DFT results

The reaction La-O + H2 → La-H + H-O of one molecule with one La-O bond in amorphous La2Si2O7 (lowest found in a search over such bonds) was studied in PBE0-D3(BJ) on r2SCAN+rVV10 geometries (remark: the same calculation in r2SCAN+rVV10 missed its lab check on reaction energies; a learned potential made the glass; the search is unsure in glasses with a metal; the attacked bond doesn't fully break), where its E(product) − E(empty glass) − E(free molecule) equals -0.31 eV.
*AlI₃ + *NiCl₂ → *AlClI₃ + *NiCl on Al-terminated NiAl(100) was studied in rev-vdW-DF2 (remark: this method puts whole depositions too far uphill; an adsorbate has partly split), where its ΔrE for separately adsorbed species equals -0.21 eV.
Within rev-vdW-DF2, the reaction CH2CH* → CH2* + CH* on Al/Ru-terminated RuAl(110) (remark: not checked against measurements) is found to have a ΔrE for separately adsorbed species of -0.18 eV.
Within r2SCAN+rVV10//rev-vdW-DF2, the reaction Ta(NH3)Cp(CO)* → Ta(NH3)(Cp)* + CO* on N-terminated ε-TaN(10-11) (remark: this method puts whole depositions too far uphill) is found to have a ΔrE for separately adsorbed species of 0.74 eV.
The reaction Si-O + HBr → Si-Br + H-O of one molecule with one Si-O bond in SiCO glass without hydrogen (carbon content 9 at.%, represented by Si₄₂C₁₀O₆₄) (averaged over 3 representative bonds) was studied in rev-vdW-DF2 on r2SCAN+rVV10 geometries (remark: the same calculation in r2SCAN+rVV10 missed its lab check on reaction energies; the glass is a bond-switching model; at some sites the attacked bond doesn't fully break), where its E(product) − E(empty glass) − E(free molecule) equals 1.44 eV.
Within rev-vdW-DF2, the elementary step C₂H₅* → C₂H₄* + H* on D0₂₃-type ZrAl₃(110) with Al termination (remark: not checked against measurements) is found to have a ΔrE for separately adsorbed species of 0.09 eV.
the reaction Si2H6* → 2 SiH3* on Ni/Si-terminated NiSi(010) (axes b < a < c) was studied in r2SCAN+rVV10//rev-vdW-DF2 (remark: not checked against measurements; an adsorbate has partly split; a pose with a barely broken bond is lower), where its ΔrE for separately adsorbed species equals -0.41 eV.
Within RPBE//rev-vdW-DF2, acac ligand loss from Al(acac)* to give Al* + acac* on Rh(100) (acac: acetylacetonate) (remark: this method puts whole depositions too far uphill) is found to have a ΔrE for separately adsorbed species of 0.56 eV.
Within optB88-vdW//rev-vdW-DF2, the reaction Al(N(CH3)2)Cl2* → Al(N(CH3)2)Cl* + Cl* on Al/Cu-terminated θ-CuAl2(101) (remark: this method puts whole depositions too far uphill) is found to have a ΔrE for separately adsorbed species of 0.24 eV.
Within PBE0-D3(BJ) on r2SCAN+rVV10 geometries, the reaction La-O + CH3OH → La-OCH3 + H-O of one molecule with one La-O bond in amorphous La2O3 (lowest found in a search over such bonds) (remark: the same calculation in r2SCAN+rVV10 missed its lab check on reaction energies; a learned potential made the glass; the search is unsure in glasses with a metal; may be too high, as the bonds picked for it gave no value; the attacked bond doesn't fully break) is found to have an E(product) − E(empty glass) − E(free molecule) of -1.05 eV.
Within RPBE//rev-vdW-DF2, the reaction SiH3SiH2SiH2* → SiH2SiH2* + SiH3* on Si/Ti-terminated Ti5Si3(0001) (remark: not checked against measurements; the program warned about an electronic state; an adsorbate has partly split) is found to have a ΔrE for separately adsorbed species of -1.12 eV.
Ir(acac)(CO)₂* → Ir(CO)₂* + acac* on Ir(100) (acac: acetylacetonate) was studied in RPBE//rev-vdW-DF2 (remark: this method puts whole depositions too far uphill), where its ΔrE for separately adsorbed species equals -0.71 eV.
Within RPBE//r2SCAN+rVV10, the reaction CH3* + H* → CH4(g) (recombinative desorption) at two bonded surface atoms (Ga-CH3 and N-H) on otherwise clean (101̄0)-oriented Al₀.₅Ga₀.₅N surface (1.27 nm² surface cell) (remark: not checked against measurements; one random arrangement of the alloy) is found to have a ΔE_rxn (separated products) of 1.10 eV, a ΔE(ads. products), pre-desorption reaction energy of 1.21 eV and a desorption energy of the gas-phase product of -0.11 eV.
HCOOH(ads) → COOH(ads) + H(ads) on Mo(110) at a CO precoverage of 7.1 nm⁻² (surface cell area 1.12 nm²) was studied in rev-vdW-DF2 (remark: not checked against measurements), where its ΔrE for separately adsorbed species equals -0.43 eV.
Within r2SCAN+rVV10//rev-vdW-DF2, the reaction Ni(CH2CHCH2)(Cp)* → Ni(CH2CHCH)(Cp)* + H* on Al-terminated Ni2Al3(10-11) (remark: this method puts whole depositions too far uphill) is found to have a ΔrE for separately adsorbed species of -2.32 eV.
Within rev-vdW-DF2//r2SCAN+rVV10, the etch step ClF(g) → Cl (on the site's neighbour Si and a further Si) + F (on the site's own Si), with the surface's Si-Si parted, and Si-Cl formed (the first reaction of ClF near the Si-Si dimer bond of (*Si)2(*SiCl)SiCl) on Cl/Si(100)-(2×1) with Cl-Si-Si-Cl dimers (1.18 nm² surface cell) (remark: not checked against measurements; a ligand bridges two atoms, which the equation doesn't show) is found to have an energy of the product state with respect to the non-interacting reactants of -2.65 eV.
the reaction [CH3][N]1[SiH]2[N]([CH3])[C]12[CH3]* → cyclo[C(CH3)N(CH3)SiHN(CH3)]* on Ni(111) was studied in optB88-vdW//rev-vdW-DF2 (remark: not checked against measurements), where its ΔrE for separately adsorbed species equals 0.61 eV.
Within rev-vdW-DF2, CHCCHCHCHO(ads) → CHCCHCHCO(ads) + H(ads) on the Pt(111) surface (remark: not checked against measurements) is found to have a ΔrE for separately adsorbed species of -0.72 eV.
The reaction Si-CH3 + H2S → Si-SH + CH4 of one molecule with one Si-CH3 bond in hydrogenated amorphous silicon carbide (a-SiC:H, 42 at.% H, Si₄₀C₄₄H₆₀ cell) (lowest among the bonds of this kind examined) was studied in rev-vdW-DF2 on r2SCAN+rVV10 geometries (remark: the same calculation in r2SCAN+rVV10 missed its lab check on reaction energies; the glass is a bond-switching model), where its final-state energy relative to the free reactant molecule and pristine glass (by-product in the gas phase, negative if exoergic) equals -0.94 eV.
The reaction PH3(g) + CH3* → PH2* + CH4(g) (exchange with a surface group; the molecule's H atom bonds to the surface group's C atom, and the rest of the molecule stays on the surface) at a surface Ga atom at the trench's edge on otherwise clean GaAs(001) with the β2(2×4) reconstruction (H on an adjacent As, 2.55 nm² surface cell) was studied in rev-vdW-DF2//r2SCAN+rVV10 (remark: not checked against measurements), where its energy of reaction between isolated reactants and isolated products equals -0.25 eV, its energy of the separated products relative to the separated reactants, at the best site found equals -0.73 eV, its reaction energy ΔE, separated reactants → adsorbed products (before desorption) equals -0.42 eV and its desorption energy of the gas-phase product equals 0.17 eV.
SiI₂OH(ads) → SiI₂(ads) + OH(ads) on Mo₅Si₃(110) with Si termination was studied in optB88-vdW//rev-vdW-DF2 (remark: not checked against measurements), where its ΔrE for separately adsorbed species equals -0.12 eV.
Within r2SCAN+rVV10, the etch step SF6(g) → 3 F (each on 1 Ir) + SF3 (on 1 O) (SF6 breaking its S-F bond) on unpassivated IrO₂(110) surface (1.20 nm² surface cell) (remark: not checked against measurements; a structure isn't fully relaxed) is found to have a reaction energy ΔEr from the isolated reactants to the product of -4.23 eV.
Within RPBE//r2SCAN+rVV10, the reaction N-H* + N-Zr(NMe2)3* → (N)2Zr(NMe2)2* + HNMe2 (later ligand exchange; following N-H* + Zr(NMe2)4 → N-Zr(NMe2)3* + HNMe2; the grafted Zr is bonded to one NH and one NH2 of the surface) on β-Si₃N₄(0001) functionalized with 6.0 NH₂ and 6.0 NH per square nanometer (1.50 nm² supercell) (remark: not checked against measurements) is found to have an energy of reaction to the separated products at the best site found of -0.47 eV.
Within r2SCAN+rVV10//rev-vdW-DF2, the splitting of adsorbed SiCl₂F into adsorbed SiCl₂ and one fluorine adatom on the silicon-terminated (210) face of HfSi (axis lengths b < c < a) (remark: not checked against measurements) is found to have a ΔrE for separately adsorbed species of 0.09 eV.
the reaction SiCl2F2* → SiClF2* + Cl* on Co/Si-terminated CoSi2(110) was studied in RPBE//rev-vdW-DF2 (remark: not checked against measurements), where its ΔrE for separately adsorbed species equals -0.45 eV.
The reaction Si-O + H2 → Si-H + H-O of one molecule with one Si-O bond in amorphous SiO₂ (densified) (for cleavage of one 1.65 Å bond selected for a low transition-state energy, where the attacked Si has 4 O neighbors and the departing O has 2 Si neighbors, with an Si–O–Si angle of 123°) was studied in r2SCAN+rVV10 (remark: this method missed its lab check on reaction energies; the glass is a bond-switching model), where its E(product) − E(empty glass) − E(free molecule) equals 0.29 eV.
the reaction CH3OH* → CH3O* + H* on Ru(0001) precovered with 5.9 Cl per nm² (1.02 nm² cell) was studied in rev-vdW-DF2 (remark: not checked against measurements), where its ΔrE for separately adsorbed species equals 0.05 eV.
Within rev-vdW-DF2, the reaction ZrCpCl3* + H* → ZrCpCl2* + HCl* on Si-terminated ZrSi2(021) (axes c < a < b) (remark: this method puts whole depositions too far uphill) is found to have a ΔrE for separately adsorbed species of 0.96 eV.
Within RPBE//r2SCAN+rVV10, the etch step *GaF + *N + HF(g) + H2O(g) → *GaF-F + *N-H + H2O(g), where F is shared with Ga (HF splitting its H-F bond over GaF and N, with H2O as the proton's relay) on GaN(0001) at θ(F) = 0.75 ML with respect to top-layer Ga (four-coordinate nitrogen site, initial bond distances to gallium 1.95, 1.97, 1.98 and 1.99 Å, 1.05 nm² cell) (remark: not checked against measurements; other bonds change too; the polar slab has an unscreened field; the product isn't quite the equation's) is found to have a reaction energy before product desorption, relative to the separated reactants of -0.53 eV.
Within optB88-vdW//rev-vdW-DF2, the reaction SiH₄* + Cl* → SiH₃* + HCl* on Si-terminated NiSi₂(111) precovered with 9.5 Cl per nm² (surface cell area 1.15 nm²) (remark: not checked against measurements; the surface itself rearranges; the layer rearranges into a higher form than its reference, and a lower one may exist) is found to have a ΔrE for separately adsorbed species of 0.71 eV.
The reaction NH2* → NH* + H* (decomposition of an adsorbed fragment; the group's H moves to a surface N atom that is three or more bonds from its site, and its N atom bonds to a surface In atom that is two bonds from its site) at two bonded surface atoms (In-NH2 and N-H) on otherwise clean InN(10-10) (1.61 nm² cell) was studied in r2SCAN+rVV10 (remark: not checked against measurements; the surface rearranged as it relaxed), where its energy change of the reaction equals 0.18 eV.
Within rev-vdW-DF2, H transfer to the surface (SiH₃CH₃* → SiH₂CH₃* + H*) on the Si-terminated (112) slab of tetragonal WSi₂ with a preadsorbed O layer of 12.9 atoms nm⁻² (surface cell area 1.24 nm²) (remark: not checked against measurements; the surface itself rearranges; may include a further rebuilding of the surface) is found to have a ΔrE for separately adsorbed species of -0.14 eV.